Rb3NbSeSTe2 (Cm) by HISS => mean atomic volume 39.9 Å3/atom
Ta2Ni3Al intermetallic (P63/mmc) by MACE-MPA-0 (machine-learned potential) => mean atomic volume 13.5 Å3/atom